First-principles data

gas-phase ion-pair formation e⁻ + SiF(OMe)3 → SiF(OMe)2⁺ + OCH3⁻ + e⁻ by r2SCAN-D4//ωB97X-D3(BJ) (remark: not checked against measurements) -> thermodynamic energy threshold E_thr at 0 K 10.61 eV
the gas-phase ion-pair formation e⁻ + SiI(OMe)2 → Si(OMe)2⁺ + I⁻ + e⁻ by B2GP-PLYP-D3(BJ)//ωB97X-D3(BJ) (remark: not checked against measurements) -> thermodynamic energy threshold E_thr at 0 K 6.87 eV
gas-phase dissociative electron attachment e⁻ + InH2(OSiMe3) → InH2⁻ + OSiMe3 by CCSD(T)//ωB97X-D3(BJ) (remark: not checked against measurements) -> thermodynamic energy threshold E_thr at 0 K 2.86 eV
gas-phase dissociative electron attachment e⁻ + GaCpMe → GaMe + Cp⁻ by r2SCAN-D4//ωB97X-D3(BJ) (remark: not checked against measurements) -> thermodynamic energy threshold E_thr at 0 K -0.33 eV
Br⁻ production by DEA to gas-phase TiCl2Br2 with TiCl2Br as the neutral fragment by CCSD(T)//ωB97X-D3(BJ) (remark: not checked against measurements; some of this molecule's thresholds have a large triples correction) -> thermodynamic energy threshold E_thr at 0 K 0.05 eV
gas-phase dissociative electron attachment e⁻ + Al(allyl)Me2 → AlMe2⁻ + allyl by ωB97M-V//ωB97X-D3(BJ) (remark: not checked against measurements) -> thermodynamic energy threshold E_thr at 0 K 2.11 eV
gas-phase dissociative electron attachment e⁻ + OtBu → tBu + O⁻, parent molecule: tert-butoxyl radical by r2SCAN-D4//ωB97X-D3(BJ) (remark: not checked against measurements) -> thermodynamic energy threshold E_thr at 0 K 2.41 eV
gas-phase ion-pair formation e⁻ + AlMe2Cl → AlMeCl⁺ + CH3⁻ + e⁻ by B2GP-PLYP-D3(BJ)//ωB97X-D3(BJ) (remark: not checked against measurements) -> thermodynamic energy threshold E_thr at 0 K 10.42 eV
Cl⁻ production by DEA to gas-phase YCl3 with YCl2 as the neutral fragment by CCSD(T)//ωB97X-D3(BJ) (remark: not checked against measurements) -> thermodynamic energy threshold E_thr at 0 K 1.78 eV
the gas-phase dissociative ionization e⁻ + SbO → Sb + O⁺ + 2 e⁻ by PBE0-D3(BJ)//ωB97X-D3(BJ) (remark: not checked against measurements) -> thermodynamic energy threshold E_thr at 0 K 17.84 eV
gas-phase ion-pair formation e⁻ + SiCl2(OtBu) → SiCl(OtBu)⁺ + Cl⁻ + e⁻ by B2GP-PLYP-D3(BJ)//ωB97X-D3(BJ) (remark: not checked against measurements) -> thermodynamic energy threshold E_thr at 0 K 7.83 eV
the gas-phase dissociative ionization e⁻ + SiHBrI → SiBrI⁺ + H + 2 e⁻ by ωB97M-V//ωB97X-D3(BJ) (remark: not checked against measurements) -> thermodynamic energy threshold E_thr at 0 K 10.94 eV